Calculated properties

Crystal, Space group, System, Method, Remark, Net moment [μB/atom]
Ta2VO6, P42/mnm, -, PBEsol+U, not the ground state, 0.33
Pt₅Ni₄, -, "thin (001)-oriented layer, about 8 Å thick ({210} on the underlying cubic axes)", MVS, -, 0.64
TiMn₂S₆, C2/m, "atomically thin sheet, 2 layers", LDA, -, 0.62
Y₂CoZn, P4/mmm, "(110) surface, 7.2 Å film", HSEsol, -, 0.20
Na3SbCo2O6, C2/m, "(010) surface, 13.6 Å film", PBEsol, -, 0.50
ZrTiCu, -, "thin (110)-oriented layer, about 9 Å thick, with Au for the outermost Cu", PBEsol, -, 0.26
MnAu₄Ag, P4/mmm, "(110) surface, 9.5 Å film", PBEsol, not the ground state, 0.71
NaCl-type GdP, -, "(001) surface, 11.3 Å film", HSE06, -, 3.50
CrAl₄, I4/m, -, LDA, -, 0.07
orthorhombic YFeO3, Pnma, "(001) surface, 7.7 Å film", r²SCAN, -, 1.00
MnNi₅, -, "thin (101̄0)-oriented layer, about 7 Å thick ({11-20} on the underlying hexagonal axes), with Pd for the outermost Ni", PBEsol, -, 1.00
Gd₂O₂Te, I4/mmm, -, PBEsol, -, 2.80
Ti4PtZn, -, "(101) film, about 9 Å thick, with Mn for the outermost Ti", r²SCAN, doubtful, 0.78
Ca₂FeO₃Br, P4/nmm, "atomically thin sheet, 1 layer", rVV10, not the ground state, 0.60
RbNiInCl6, P312, "(11-20) surface, 9.5 Å film", PBEsol, -, 0.22
Ti₂V₂C₃, C2/m, "(010) surface, 6.0 Å film", r²SCAN, -, 0.23
Cs₂LiCrBr₆, P3̄m1, -, PBEsol+SOC, -, 0.30
BaSr₂Fe₂PbO₉, P3̄m1, -, r²SCAN, -, 0.53
Pd₂NiAu, P4/mmm, "(110) surface, 3.9 Å film", PBEsol+SOC, -, 0.36
SrRuFeO₆, P312, "(112̄0) surface, 5.0 Å film", r²SCAN, -, 0.44
BaV₂F₆, P3̄1m, "(112̄0) surface, 5.5 Å film", HSE06, not the ground state, 0.67
Hf₄Mn₂FeCo₅, C2/m, -, PBEsol, -, 0.48
CoCu₅Al, I4mm, "(100) surface, 3.9 Å film", r²SCAN, -, 0.30
Sc5Co4Sn, P4/mmm, "(110) surface, 4.3 Å film", HSE12s, -, 0.39
Zn₂Al₃MnS₈, R3̄m, -, OFR2, -, 0.29
Pd₂Ni, I4/mmm, -, PBEsol, -, 0.51
CeRuSiH, P4/nmm, -, r²SCAN, -, 0.20
MnAsSe₄, C2/m, -, r2SCAN+rVV10, -, 0.40
MnBeSe2, P-4m2, -, SCAN, -, 1.25
Mn₃Ir, Pm3̄m, "(111) surface, 8.2 Å film", PBEsol, "doubtful: the cells may be in different spin or electronic states, so their differences needn't come from the stated change", 0.09
Co3PdNi2, P3m1, "(11-20) surface, 3.8 Å film", PBEsol, -, 1.24
TaFeTe2, P3m1, "sheet, 1 layer", PBEsol+SOC, -, 0.19